Calculated properties

BaIr2BAs (I4mm, no. 107) | PET-OMat-S (machine-learned potential) | cell volume per atom 19.9 A^3/atom